CsNaAgSb (P3̄m1) by r2SCAN+rVV10 => density 4.98 g/cm³, energy above competing phases 82 meV/atom, cohesive energy 2.35 eV/atom, states at Fermi level 0.00 per eV per atom
enargite-type Cu₃PSe₄ by r²SCAN => density 5.47 g/cm³, energy above competing phases -18 meV/atom, cohesive energy 3.35 eV/atom